{"compound": "SrScPt2In", "space_group": "I-4m2", "method": "DFT-r2SCAN", "unit-cell edge length a [angstrom]": 4.364, "unit-cell edge length c [angstrom]": 12.01}
{"compound": "niobia (Nb2O5)", "space_group": "No. 12", "method": "DFT-HSE06", "unit-cell edge length a [angstrom]": 8.469, "unit-cell edge length b [angstrom]": 6.660}
{"compound": "Cs2F5MoO", "space_group": "No. 107", "system": "(100) slab, 12.9 Å slab", "method": "HSEsol", "ionisation energy [eV]": 5.78}
{"compound": "AlGeTe3", "space_group": "No. 162", "method": "vdW-DF-cx", "remark": "doubtful", "electron effective mass [mₑ]": 0.11}